Al5/Al(111), lowest form found, unreacted with the surface / r2SCAN+rVV10 (remark: this method missed its lab check) / island binding energy per atom with respect to well-separated adatoms (> 0 if bound) 0.49 eV / energy required to detach a single atom from the cluster onto the bare surface as an isolated adatom 0.72 eV / E_f/atom, referenced to the bulk metal 0.39 eV / mean adsorption energy per atom relative to free atoms (positive = exothermic) 3.35 eV / splitting energy into 3-atom + 2-atom adsorbed clusters 0.93 eV
N in place of one Co atom in the top plane of the ferromagnetic Co(0001) surface, N relaxes off the site / rev-vdW-DF2 (remark: metastable, as the impurity lies lower away from the site) / signed vertical distance of N above the clean slab's top atoms 0.10 Å / N offset from the lattice site 1.05 Å / distance between N and the closest Co atom 1.79 Å / Bader charge of the nitrogen atom -0.95 e / change in the slab's magnetic moment -2.1 μB / maximum host-atom displacement 0.41 Å
amorphous In-Zn oxide (In:Zn = 1:3), O atom (bonded to 2 In and 2 Zn; 2.85 Å from the defect) at an O vacancy (charge +2; the missing O was bonded to 1 In and 3 Zn; nearest metals In at 2.1 Å, Zn at 2.3 Å, Zn at 2.7 Å, Zn at 3.1 Å and Zn at 3.2 Å) / r2SCAN (remark: such values missed their lab check; a learned potential made the glass) / electric quadrupole coupling constant C_Q of the O-17 nucleus -3.23 MHz / quadrupole asymmetry parameter η 0.37
gas-phase reaction TiCl2(OH)2 → TiCl(OH)2 + Cl / a collision-limit estimate on CCSD(T)//PBE0-D3(BJ) (remark: not checked against measurements) / maximum possible log10 k∞ at 200 °C, k∞ in s⁻¹ -25.9 / maximum possible log10 k∞ at 300 °C, k∞ in s⁻¹ -18.4 / maximum possible log10 k∞ at 400 °C, k∞ in s⁻¹ -13.1
gas-phase reaction ZnCpMe → ZnMe + Cp / a collision-limit estimate on r2SCAN-D4//PBE0-D3(BJ) (remark: not checked against measurements) / maximum possible log10 k∞ at 200 °C, k∞ in s⁻¹ -12.0 / maximum possible log10 k∞ at 300 °C, k∞ in s⁻¹ -6.4 / maximum possible log10 k∞ at 400 °C, k∞ in s⁻¹ -2.5
amorphous HfO2 with 6.7 OH per nm², H2O adsorbed on a full inhibitor layer of hexanethiol (bound by HexSH + OH* → C6H13S* + H2O; 4.2 per nm²), 1.19 nm² cell / transition-state theory on r2SCAN+rVV10 (remark: this method missed its lab check on layers' densities and losses; one patch of a glass that a learned potential made) / activation energy for molecular desorption from the Arrhenius equation at 250 °C 0.64 eV / log10(A_des / s⁻¹) for molecular desorption at 250 °C 16.0 / log10 of the molecular desorption rate constant in s⁻¹ at 150 °C 8.4 / log10 of the molecular desorption rate constant in s⁻¹ at 250 °C 9.9 / log10 of the molecular desorption rate constant in s⁻¹ at 350 °C 10.8 / log10 of the molecular desorption rate constant in s⁻¹ at 450 °C 11.5
amorphous sp²-bonded BN, reaction B-N + NH3 → B-NH2 + H-N of one molecule with one B-N bond, at one 1.48 Å bond picked for a low transition state, with the attacked B bonded to 3 N, and the leaving N to 3 B at angles of 102° and 143° to the bond / r2SCAN+rVV10 (remark: this method missed its lab check on reaction energies; the glass is a bond-switching model; other bonds change too) / G(products) − G(reactants) at 25 °C with each gas at 1 bar -1.97 eV / G(products) − G(reactants) at 400 °C with each gas at 1 bar -1.35 eV / G(products) − G(reactants) at 900 °C with each gas at 1 bar -0.57 eV
clean Si(001)-(2×1), reaction GeCl2(g) → GeCl2* (addition to dangling bonds; the Ge atom bridges the two sites) at the two atoms of one dimer (bare Ge and bare Ge), 2.36 nm² cell / RPBE//r2SCAN+rVV10 (remark: not checked against measurements) / overall reaction energy, from the separated reactants to the product -0.37 eV